Simulation summary

[DFT-HSE06] Ag₂CdGeS₄ (Pmn2₁): formation energy = -0.45 eV per atom
[r²SCAN+rVV10] La5Sb4Br (Immm): formation energy = -1.56 eV per atom
[r²SCAN, against HSE06's band edges] orthorhombic bismuth niobate, S in an interstitial position: donor level below the CBM = 1.86 eV, acceptor ionisation energy (EA − EV) = 2.58 eV, energy separation between the deepest defect level and the nearest band edge = 1.86 eV
[r²SCAN+rVV10] barium indium iodide Ba₄InI₃ (Pm3̄m): volume = 43.0 Å^3/atom
[an optimally tuned hybrid (PBE-based)] copper magnesium vanadium oxide CuMgVO₄ (Cmcm): tuned short-range Fock exchange fraction α = 25.6 %, spread of the Wannier function used for tuning = 1.87 Å²
[r²SCAN, against HSE06's band edges] barium titanium oxide Ba₄Ti₃O₁₀ (Fmm2), Ca in an interstitial position (remark: with a trapped carrier that spread in a larger cell): energy separation between the deepest defect level and the nearest band edge = 0.46 eV
[DFT-r2SCAN] Ti5In2Sb (I4/mmm): incompressibility = 117 GPa
[r²SCAN+rVV10] wolframite indium tantalate, (010) surface: χ (semilocal DFT) = 3.00 eV, semilocal ionization energy = 7.29 eV
[the study of doping limits (r²SCAN, against HSE06's band edges)] magnesium cadmium telluride MgCd₃Te₄ (Amm2): n-type Fermi-level limit below EC = -0.26 eV, VBM-referenced Fermi energy at the hole-doping limit = -0.02 eV
[DFT-r2SCAN] Cu2CdGeSeS3 (Cm), neutral Cd vacancy, Cd-rich: defect formation enthalpy ΔHf = 1.83 eV
[r²SCAN+rVV10] cadmium zinc telluride Cd₄ZnTe₅ (I4̄), (120) surface: E_surf = 0.38 J/m^2
[r²SCAN+rVV10] chalcopyrite BeGeAs₂: calculated VBM–CBM gap = 0.87 eV